{"compound": "GaN in the wurtzite structure", "system": "(0001)-oriented film, -1% biaxial strain", "method": "LDA", "remark": "the same calculation in r2SCAN+rVV10 missed its lab check", "electronic dielectric constant in the basal plane": 5.56, "optical dielectric constant along the c-axis": 5.82}
{"compound": "wurtzite GaN co-doped with Ca (8.33% of cation sites) and Hf (8.33% of cation sites)", "system": "unstressed, disorder represented by a single Ga40Ca4Hf4N48 quasirandom cell", "method": "HSE06", "remark": "the same calculation in r2SCAN+rVV10 missed its lab check", "electronic dielectric constant in the basal plane": 5.27, "optical dielectric constant along the c-axis": 5.43}
{"compound": "wurtzite GaN co-doped with Sr (12.5% of cation sites) and Ti (12.5% of cation sites)", "system": "unstressed, disorder represented by a single Ga36Sr6Ti6N48 quasirandom cell", "method": "r2SCAN+rVV10", "remark": "this method missed its lab check", "electronic dielectric constant in the basal plane": 6.11, "optical dielectric constant along the c-axis": 6.27}
{"compound": "Si-substituted wurtzite GaN (cation-site fraction 6.25%) with compensating cation vacancies (cation-site fraction 2.08%)", "system": "unstressed, disorder represented by a single Ga44Si3N48 quasirandom cell", "method": "r2SCAN+rVV10", "remark": "this method missed its lab check", "electronic dielectric constant in the basal plane": 5.29, "optical dielectric constant along the c-axis": 5.45}